DFT results

Ba2SrRuS6 in I4/m, at 4.5 GPa / BEEF-vdW (remark: doubtful: the average over energy may be far from the value at the Fermi level itself, and can even change the other way) / electronic density of states near the Fermi level (within about 0.2 eV): 0.457 states/eV per atom